sinoite (disilicon dinitride oxide), B atom occupying a Si lattice site adjacent to an O-on-N antisite defect (BSi–ON), most favourable atomic arrangement for each defect charge
functional: HSE06
remark: the pair may not be bound; not checked against measurements
transition level above the valence band top at a hydrostatic volume change of -1.5% (0/-2): 5.748 eV
transition level above the valence band top at a hydrostatic volume change of +1.5% (0/-2): 5.641 eV
transition level above the valence band top at +2% biaxial strain in the (001) plane (0/-2): 5.473 eV
transition level above the valence band top at -1% strain under uniaxial stress along [100] (0/-2): 5.729 eV
transition level above the valence band top at +1% strain under uniaxial stress along [100] (0/-2): 5.643 eV

m-zirconia, Nb atom occupying a Zr lattice site adjacent to an Y atom occupying a Zr lattice site (NbZr–YZr), most favourable atomic arrangement for each defect charge
functional: HSE06
remark: the supercell may bias an open shell's anisotropy; its two charges lie on unlike sites or axes; not checked against measurements
transition level above the valence band top at a hydrostatic volume change of -1.5% (0/-1): 4.098 eV
transition level above the valence band top at a hydrostatic volume change of +1.5% (0/-1): 4.033 eV
transition level above the valence band top at -2% biaxial strain in the (001) plane (0/-1): 4.258 eV
transition level above the valence band top at +2% biaxial strain in the (001) plane (0/-1): 3.917 eV
transition level above the valence band top at -1% strain under uniaxial stress along [100] (0/-1): 4.106 eV
transition level above the valence band top at +1% strain under uniaxial stress along [100] (0/-1): 4.005 eV